We ran r2SCAN+U on monoclinic copper platinum oxide (Cu4PtO5) in No. 10 and found that its Cu 3d PDOS at EF (states/eV/Cu atom) is 0.43, its Pt 5d PDOS at EF (states/eV/Pt atom) is 0.30 and its O 2p PDOS at EF (states/eV/O atom) is 0.15.
When rhombohedral cobalt gallium germanide (Co4GaGe3) in No. 146 is calculated with r²SCAN, the volume dependence of the magnetic moment, ∂ln m/∂ln V is 0.71 and the K is 172 GPa.
When YAu2Ga3 in C2/m is calculated with r²SCAN (remark: metallic, and in good metals electrons carry most of the heat), the ratio of bulk modulus to shear modulus is 3.33, the longitudinal wave velocity is 3.66 km s⁻¹, the S-wave velocity VS is 1.70 km s⁻¹, the Debye-averaged speed of sound is 1.91 km s⁻¹, the ΘD is 213 K and the κL,min is 0.55 W m⁻¹ K⁻¹.
When HoPdIn in P-62m is calculated with r²SCAN, the K0 is 98 GPa.
We ran r2SCAN+rVV10 on orthorhombic CsCdCmTe3 in No. 63 and found that its calculated band-gap energy is 1.96 eV.
When monoclinic thallium calcium titanium bromide (TlCaTiBr6) in No. 15 is calculated with r2SCAN+U+rVV10, the electron effective mass at 5° from [101] is 3.9 m0, the electron effective mass at 29° from [10−1] is 6.1 m0 and the effective electron mass in the b direction is 7.6 m0.
When trigonal cesium technetium fluoride (Cs2TcF6) in No. 164 is calculated with r²SCAN, the formation energy per atom is -2.89 eV per atom.
When tetragonal intermetallic Ti6FeIr in No. 139 is calculated with r²SCAN, the electric field gradient Vzz at Fe is -2.80 ×10²¹ V/m² and the asymmetry parameter of the electric field gradient at Fe is 0.00.
We ran r²SCAN on TaCrNi in Amm2 and found that its volume magnetization μ0M is 0.17 T and its spin polarization P at the Fermi energy is 10 %.
We ran r2SCAN+rVV10 shifted to the HSE06 gap on C10H11N3O5 in P-1 and found that its index of refraction at 8° to the a-axis for a wavelength of 589 nm is 1.56, its RI (λ = 589 nm, close to the ac-plane normal) is 1.83 and its refractive index at 589 nm normal to the ab plane is 2.00.
We ran r²SCAN on K3Rh3NpS8 in R-3m and found that its magnitude of the Np spin magnetic moment with spin-orbit coupling is 2.74 Bohr magnetons.
We ran r²SCAN on tetragonal Ir2TiHfLi2Ge2 in No. 115 and found that its energy separation between the two highest valence bands is 0.05 eV.